Calculated properties

compound; symmetry; case; theory; spin polarisation near the Fermi level [%]; largest spin moment on one atom [μB]
LiCo4PBi2; P4/mmm; -; WC; -44.88; 0.341
HfVTe4; -; isolated sheet; PBE; 56.47; 1.431